Au₂AgIn₂Sn [P4̄m2], lithium dopant on a gold site, sublattice concentration 1/8 by HISS -> density of states within about 0.4 eV of the Fermi level 0.302 states/eV per atom
Hf₈CN₄ [R3̄m], oxygen dopant on a nitrogen site (site 2 of 2), sublattice concentration 1/8 by DFT (PBEsol) -> density of states within about 0.4 eV of the Fermi level 0.444 states/eV per atom
NbPd₅Al [P4/mmm], neutral missing aluminum atom, 28-site supercell by r2SCAN meta-GGA -> density of states within about 0.4 eV of the Fermi level 0.238 states/eV per atom
Fe4CoNi11 [C2/m], neutral Fe vacancy (next to 1 Co and 11 Ni), 48-atom cell by DFT (PBEsol) -> density of states within about 0.4 eV of the Fermi level 0.841 states/eV per atom, spin polarisation near the Fermi level -53.53 %, net spin moment of the cell 56.15 μB, largest spin moment on one atom 2.832 μB
CaCu12 [C2/m], neutral C interstitial, 26-atom cell by HSE06 hybrid DFT -> density of states within about 0.4 eV of the Fermi level 0.250 states/eV per atom
Ni₃Cu₄ [I4/mmm], neutral hydrogen interstitial, 35-site supercell by DFT (PBEsol) -> density of states within about 0.4 eV of the Fermi level 0.986 states/eV per atom, spin polarisation near the Fermi level -16.15 %, net spin moment of the cell 2.808 μB, largest spin moment on one atom 0.344 μB
YPt₂Al₃ [P3̄m1], zinc dopant on an aluminum site, sublattice concentration 1/27 by DFT (PBEsol) -> density of states within about 0.4 eV of the Fermi level 0.384 states/eV per atom
Ba₄Sb₃ [I4̄3d], neutral missing barium atom, 28-site supercell by HSE06 hybrid DFT -> density of states within about 0.4 eV of the Fermi level 0.863 states/eV per atom